When CsZr₂N₃ in P3̄m1 is calculated with HSE06, the calculated least direct gap is 2.73 eV.

When lithium incorporated on the beryllium sublattice in HgBeSe₂ in I4̄2d is calculated with the study of a defect (r2SCAN, against HSE06's band edges), the dopant's formation energy in mid-gap is 0.18 eV.

When AgMn₁₂Se₁₂At in P1 is calculated with HSE06, the volume is 27 Å³/atom.

When the (110) face of half-Heusler NiZnSb (spin-restricted) is calculated with r2SCAN, the surface energy is 1.0 J/m2.

When Pd6Ga2Al5 in R-3m is calculated with r2SCAN, the density is 7.82 g/cm³, the cohesive energy is 4.49 eV/atom and the states at Fermi level is 0.238 per eV per atom.

We ran r2SCAN on the (0001) face of HfSi₂N₄ in P3̄m1 and found that its surface energy is 0.1 J/m2.

We ran r2SCAN on CuAg₅Zn₄Ga₂ in Pmm2 and found that its formation energy is 0.0 eV/atom.

We ran r2SCAN+U on Zn₆Ni₂₃FeO₃₀ in Cm and found that its shear modulus is 98 GPa and its Young's modulus is 254 GPa.

When Ni8Zn6SnGe in C2/m is calculated with r2SCAN, the bulk modulus is 165 GPa.

When the (109) face of Co₂Ni₂Pt₅ in I4/mmm is calculated with r2SCAN (remark: on (109), O next to Co, H to Pt), the barrier to splitting adsorbed H2O in r2SCAN is 0.68 eV, the barrier to splitting gaseous H2O in r2SCAN is 0.09 eV and the transition-state energy for splitting H2O in r2SCAN is 0.09 eV.

When the (0001) surface of KSc(CO3)2 in R-3c is calculated with r2SCAN (remark: may be polar), the surface energy is 0.9 J/m2.

We ran r2SCANh on Mg23SnMo8N32 in Cm and found that its calculated band gap is 2.0 eV.

When the (110) face of RhPdCu₂ZnAl₃ in P4mm is calculated with RPBE, the adsorption energy of H by RPBE is -0.19 eV.

When TaCo in R3̄m is calculated with r2SCAN, the volume is 14 Å³/atom.

We ran r2SCAN on Zr₁₅WO₉N₁₆ in R3 and found that its bulk modulus is 196 GPa.

When Sr2Ag3Se4 in P-3m1 is calculated with r2SCAN, the volume is 27 Å³/atom.

We ran r2SCAN on Ti₂TcFe in P4/mmm and found that its density is 7.29 g/cm³, its energy above competing phases is 7 meV/atom, its cohesive energy is 5.45 eV/atom and its states at Fermi level is 0.61 per eV per atom.

When La₉C₄₈O₈ in P3̄m1 is calculated with r2SCAN, the volume is 12 Å³/atom.

We ran r2SCAN on Li₂Cu₂SiTe₃Se in Pmn2₁ and found that its formation energy is -0.5 eV/atom.

When Zr2GeO6 in C2/c is calculated with r2SCAN, the density is 5.88 g/cm³, the energy above competing phases is 31 meV/atom and the cohesive energy is 6.67 eV/atom.

We ran r2SCAN on Sn₂GeO₆ in Pbcn and found that its volume is 11 Å³/atom.

We ran r2SCAN on the (101) surface of In18GeSb6S35 in Pm and found that its surface energy is 0.1 J/m2.

When the (100) face of Ti₆TaSnO in Pmn2₁ is calculated with r2SCAN, the surface energy is 2.0 J/m2.

We ran a hydrogen-like model (on r2SCAN's band mass) on interstitial hydrogen in In₃Al₅O₁₂ in Ia3̄d (remark: a hydrogen-like estimate) and found that its defect's donor level, below the conduction-band bottom is 0.03 eV and its defect's deepest level, from the nearer band edge is 0.03 eV.